At the DFT-r2SCAN level, Ru₂TlAs₂ (I4/mmm) shows a density of 8.39 g/cm³, a cohesive energy of 4.24 eV/atom and a states at Fermi level of 0.559 per eV per atom.

At the DD-RSH-CAM level, K₂Dy₂Cu₄Sc₂S₉ (C2/m) (remark: 4f levels left out) shows a calculated band gap of 2.03 eV.